compound; symmetry; system; method; E_vac − E_F [eV]
orthorhombic Zr3TaSi2; #42; (110) surface, 11.3 Å thick; rMS-RPBEl; 3.25